Computed values

With HSE06 hybrid DFT, we obtain for technetium on the germanium site (TcGe) in argutite (germanium(IV) oxide) (charge -1, spin 1, about D2h symmetry, nucleus: Tc with 6 O at 2.00 to 2.01 Å, part of the defect and with the most spin) (remark: transition-metal guests' couplings missed their lab check; the orbital term is left out, and may be large) a principal ⁹⁹Tc hyperfine value (smallest in size) of -244 MHz, a principal ⁹⁹Tc hyperfine value (middle in size) of -454 MHz, a principal ⁹⁹Tc hyperfine value (largest in size) of -459 MHz and a core-polarization part of the isotropic ⁹⁹Tc hyperfine coupling of -77.1 MHz.